- Ni adatom at a close-packed step edge on Ni(100): transition-state theory on r2SCAN+rVV10 with RPBE's prefactor (remark: this method missed its lab check on barriers; the prefactor is assumed, and may be tenfold off) step-edge exchange rate per path for adatom descent at 25 °C 0.0040 s⁻¹, step-edge exchange rate per path for adatom descent at 100 °C 4.1 s⁻¹, step-edge exchange rate per path for adatom descent at 250 °C 11000 s⁻¹, step-edge exchange rate per path for adatom descent at 400 °C 850000 s⁻¹
- isolated Bi adatom at a close-packed step edge of V(110): transition-state theory on PBEsol (remark: the same calculation in r2SCAN+rVV10 missed its lab check on barriers; the adatom is metastable, as it's lower once it enters or rearranges the surface; a lower route may have been missed; the prefactor is assumed, and may be tenfold off) step-edge exchange rate per path for adatom descent at 25 °C 160000 s⁻¹, step-edge exchange rate per path for adatom descent at 100 °C 3.6e+06 s⁻¹, step-edge exchange rate per path for adatom descent at 250 °C 1.3e+08 s⁻¹, step-edge exchange rate per path for adatom descent at 400 °C 9.3e+08 s⁻¹